The (100) face of Ga2Ir2La in P4/nmm, #129 (t_film = 8.5 Å) was studied in optB86b-vdW (remark: doubtful: it includes the strain energy of another functional's geometry), where its surface energy γ equals 1.6 J m-2.
The (100) surface of Ni2InTe in Pbcm (7.9 Å film) was studied in GGA-PBEsol, where its surface energy γ equals 1.3 J m-2.
Within vdW-DF-C09, the (010) face of Ag2Ba2CaS4 in C2/m, #12 (t_film = 6.1 Å) (remark: doubtful: it includes the strain energy of another functional's geometry) is found to have a surface energy γ of 1.3 J m-2.
The (10-10) face of IrPTi in P-62m, #189 (t_film = 10.7 Å) was studied in vdW-DF2 (remark: doubtful: it includes the strain energy of another functional's geometry), where its surface energy γ equals 1.6 J m-2.